1. a-InGaZnO4 (cooling rate 270 K/ps), O atom (bonded to 3 In and 1 Zn; 2.99 Å from the defect) at an O vacancy holding one H (charge -1; as H on metal; the missing O was bonded to 2 In, 1 Ga and 1 Zn; nearest metals Ga at 1.8 Å, Zn at 1.9 Å, In at 2.3 Å, In at 3.5 Å and In at 3.6 Å): r²SCAN (remark: such values missed their lab check; a learned potential made the glass; metals trap two of the electrons, and in HSE06 such forms are almost never as stable as charge +1; includes a lasting rearrangement of the glass) ¹⁷O NMR quadrupolar coupling parameter C_Q 3.65 MHz, electric-field-gradient (EFG) asymmetry η 0.59